First-principles data

Formula, Space group, System, Method, Remark, Substitution energy [eV]
ordered GaSe0.625S0.375, P3m1, "Zn_Ga defect (site 2 of 8), 1 in 24", MACE-MPA-0 (machine-learned potential), doubtful: it includes the strain energy of another functional's geometry, 0.52
cubic CsK2Sb, -, "As_Sb defect, 1 in 8", r2SCAN, -, 0.55
Au2Cu, I4/mmm, "Ag_Au defect, 1 in 18", HSE06, -, 0.03
Co2CuAl2, R-3m, "Pt substituting for Co, 1 in 14", SevenNet-0 (machine-learned potential), -, -1.52